First-principles data

Crystal, System, Theory, Remark, ¹⁷O quadrupolar coupling constant C_Q [MHz]
a-InGaZnO4 cooled at a rate of 3 × 10¹² K/s, "O atom (bonded to 2 In and 1 Ga; 1.77 Å from the defect) at interstitial H (charge +1; as a hydroxyl; nearest metals In at 2.3 Å, Zn at 2.4 Å, Zn at 2.4 Å, Ga at 2.7 Å and In at 2.8 Å)", LAK on r2SCAN geometries, such values missed their lab check; a learned potential made the glass; includes a lasting rearrangement of the glass, -4.40